- PtSSe in P3m1, +0.5% uniaxial deformation along [11-20]: optB88-vdW (remark: doubtful: the gap is so narrow that the bands may be crossed or inverted) theoretical band gap 0.06 eV
- thallium arsenic selenide in R3m, +1.5% uniaxial deformation along [1-100]: DFT (PBEsol) strain energy -0.213 meV atom⁻¹, σ (uniaxial, tension positive) -0.046 GPa
- PdPtCu$_{4}$Zn$_{6}$ in I4/mmm: HSE06 hybrid DFT formation energy -0.31 eV/atom
- In$_{3}$Al$_{2}$Ga$_{2}$Sb$_{2}$As$_{5}$ in Cm: PET-OMat-S (machine-learned potential) polycrystalline shear modulus in the Voigt-Reuss-Hill approximation 28.03 GPa, E$_{VRH}$ 70.86 GPa, Poisson's ratio (Hill) 0.264, empirical-model Hv 4.232 GPa, longitudinal sound velocity v$_{l}$ (polycrystalline) 4.210 km/s, v$_{t}$ (polycrystal) 2.384 km/s
- Li2BaGeO4 in I-42m: DFT (PBEsol) incompressibility 84 GPa
- W$_{2}$TiSi$_{2}$C$_{5}$ in P3m1: rSCAN (remark: doubtful: the average over energy may be far from the value at the Fermi level itself, and can even change the other way) DOS near E$_{F}$ (about ±0.2 eV) 0.461 states/eV per atom
- TiMoS2Se2 in P3m1, +1.5% uniaxial strain along [11-20]: DFT-LDA DOS near E$_{F}$ (about ±0.2 eV) 0.297 states/eV per atom, strain energy 1.960 meV atom⁻¹, σ (uniaxial, tension positive) 2.235 GPa
- CaPd$_{2}$SiP in I4mm, -1% uniaxial deformation along [100]: MS0 DOS near E$_{F}$ (about ±0.2 eV) 0.423 states/eV per atom
- Nb6GaSn in Pm-3, on the lattice of Nb6AlGa: AM05 DOS near E$_{F}$ (about ±0.2 eV) 1.477 states/eV per atom
- indium sesquioxide in C2/m, 5 GPa: PBEsol+D3(BJ) electron effective mass 0.13 m_0 [expt.: In2O3 (Ia-3) at ambient pressure: electron mass = 0.3 m_e (crystalline)]
- Hf7Te in Fm-3m: r2SCAN meta-GGA D$_{calc}$ 13.16 g/cm³
- Hf$_{2}$CoIn in P4/mmm, (110)-layered antiferromagnetic order: HISS DOS near E$_{F}$ (about ±0.4 eV) 0.629 states/eV per atom, largest local magnetic moment (spin contribution) 1.775 Bohr magnetons